Computed values

We ran r2SCAN+rVV10 on the (001) surface of K2RuCl6 in C2/m (ending in KCl2 over Cl) and found that its directionally averaged tensile surface stress is 0.1 N/m.